Computed values

Calculations on BaAl4O7 (space group C2/c) with rigid-ion Morse (force field) yield a G_Hill of 37.79 GPa, a Young's modulus E in the Hill approximation of 99.55 GPa, a ν_VRH of 0.317, a longitudinal sound speed in the polycrystalline material of 6.132 km s⁻¹, an aggregate shear-wave velocity V_S of 3.173 km s⁻¹ and a Debye characteristic temperature from elastic data of 447.8 K.
Calculations on ZrBa6O8 (space group Fm-3m) with SevenNet-l3i5 (machine-learned potential) yield a G_Hill of 39.54 GPa, a Young's modulus E in the Hill approximation of 100.1 GPa, an elastic tensor component C11 of 124.7 GPa, an elastic tensor component C12 of 44.58 GPa, an elastic tensor component C44 of 39.21 GPa and a ν_VRH of 0.266.
With PET-OMAD-S (machine-learned potential), we obtain for SrMgSn2Se4 (space group Imma) (Imma order with 62% unlike pairs) a G_Hill of 25.55 GPa, a Young's modulus E in the Hill approximation of 65.99 GPa, a highest Γ-point phonon frequency of the simulation cell of 198.9 cm^-1, a relative energy E_rel (reference: P2/m ordering) of -26.12 meV/atom, a ν_VRH of 0.291 and a longitudinal sound speed in the polycrystalline material of 4.036 km s⁻¹.
With r2SCAN, we obtain for SrCaGeO4 (space group Cmcm) a G_Hill of 85.55 GPa, a Young's modulus E in the Hill approximation of 213.9 GPa, a ν_VRH of 0.251, a longitudinal sound speed in the polycrystalline material of 7.127 km s⁻¹ and an aggregate shear-wave velocity V_S of 4.112 km s⁻¹.
Calculations on Sc2S2Se (space group R3m) with PET-OMAD-S+D3(BJ) (machine-learned potential) yield a G_Hill of 30.88 GPa, a Young's modulus E in the Hill approximation of 76.19 GPa, an elastic tensor component C11 of 119.2 GPa, an elastic tensor component C12 of 26.32 GPa, an elastic tensor component C13 of 19.90 GPa and an elastic tensor component C33 of 72.13 GPa.
With SevenNet-l3i5 (machine-learned potential), we obtain for Rb2KCs3Se6 (space group Imm2) a G_Hill of 2.67 GPa, a Young's modulus E in the Hill approximation of 7.24 GPa, a ν_VRH of 0.355, a longitudinal sound speed in the polycrystalline material of 1.904 km s⁻¹, an aggregate shear-wave velocity V_S of 0.903 km s⁻¹ and a Debye characteristic temperature from elastic data of 84.60 K.
Calculations on Pt2TiY (space group P4/mmm) with PET-OMAD-S (machine-learned potential) yield a G_Hill of 38.95 GPa, a Young's modulus E in the Hill approximation of 107.2 GPa, an elastic tensor component C11 of 170.2 GPa, an elastic tensor component C12 of 118.3 GPa, an elastic tensor component C13 of 120.1 GPa and an elastic tensor component C33 of 266.6 GPa.
Calculations on Pt5ZnSi (space group P4/mmm) with PET-OMat-S (machine-learned potential) yield a G_Hill of 65.89 GPa, a Young's modulus E in the Hill approximation of 177.9 GPa, an elastic tensor component C11 of 262.5 GPa, an elastic tensor component C12 of 175.0 GPa, an elastic tensor component C13 of 160.8 GPa and an elastic tensor component C33 of 259.0 GPa.